When the reaction C3H7Cl2OSi* + H2O → C3H8Cl2OSi + OH* at a full inhibitor layer of trichloro(propyl)silane (bound by Si(nPr)Cl3 + H* → SiC3H7Cl2* + HCl; 2.5 per nm²) on OH-terminated amorphous HfO2 (6.7 OH nm⁻²) (at a gas pressure of 10 Pa, in a 1.19 nm² simulation cell) is calculated with transition-state theory on r2SCAN+rVV10 (remark: this method missed its lab check on layers' densities and losses; one patch of a glass that a learned potential made; the loss may only thin the layer), the log10 of the net turnover frequency in s⁻¹ at 150 °C, neglecting competing reactions is -3.6, the log10 of the net turnover frequency in s⁻¹ at 250 °C, neglecting competing reactions is -2.1, the log10 of the net turnover frequency in s⁻¹ at 350 °C, neglecting competing reactions is -1.6 and the log10 of the net turnover frequency in s⁻¹ at 450 °C, neglecting competing reactions is -1.3. When randomly placed interstitial H atoms in tungsten (space group No. 229) (3.0 defects per 100 lattice sites) is calculated with LDA on PBEsol geometries, the Fermi-level DOS per atom is 0.50 states/(eV atom). When tetragonal (P42/nmc) Hf0.5Zr0.5O2 with La on 6.25% of the cation sites and compensating vacancies on 1.56% of the O sites (clamped to the polar phase's (001) plane at -2% biaxial strain, in its own lowest orientation, one quasi-random Hf15Zr15La2O63 cell) is calculated with r2SCAN+rVV10, the effective coordination number of O is 3.4 and the average length of bonds to O is 2.144 angstrom. When the band of the symmetric C-H stretch of CH3 bonded to C (3 modes per cell) at the reacting site after the step O-H* + Hf(NEtMe)4 → O-Hf(NEtMe)3* + HNEtMe on fully passivated Ge(100)-2×1 with one OH on each dimer atom along one side of the row and one H on each along the other (1.3 nm² per periodic cell) is calculated with PBEsol (remark: the product may have lower forms), the average interatomic distance in the bonds that stretch is 1.105 angstrom. We ran LAK on YRh2Si2 (space group No. 139) (r²SCAN geometry) and found that its average carrier speed at the Fermi level is 6.15 ×10⁵ m/s. When an O atom (bonded to 1 Ga and 3 Zn at 1.88 to 2.04 Å) in amorphous Ga-Zn oxide (Ga:Zn = 1:5) (defect-free, quenched sample 1) is calculated with HSE06 on r2SCAN geometries (remark: such values missed their lab check; a learned potential made the glass), the ¹⁷O quadrupole coupling constant (C_Q) is 3.13 MHz. When an O atom (bonded to 4 In; to 4 In and 1 Zn without the defect; 2.67 Å from the defect) at an O vacancy (charge 0; the missing O was bonded to 2 In and 1 Ga; nearest metals Ga at 1.6 Å, In at 1.8 Å, In at 2.4 Å, Ga at 3.3 Å and Zn at 3.4 Å) in a-InGaZnO4 obtained at a quenching rate of 3 K ps⁻¹ is calculated with r2SCAN (remark: such values missed their lab check; a learned potential made the glass), the ¹⁷O quadrupole coupling constant (C_Q) is -2.83 MHz and the quadrupolar asymmetry is 0.82. We ran rev-vdW-DF2 on the elementary step CCHCHCHCHC* + * → CCHCHCCHC* + H* on Ru(10-11) (remark: not checked against measurements) and found that its ΔrE for separately adsorbed species is -0.48 eV.